DFT results

With r2SCAN, we obtain for Zn replacing Si at the (110) twin boundary in NiSi with the MnP structure (on the most open Si site of the GB, 1 solute/0.68 nm²) (remark: not checked against measurements) a segregation energy from a substitutional site in bulk NiSi (negative if bound) of 0.02 eV.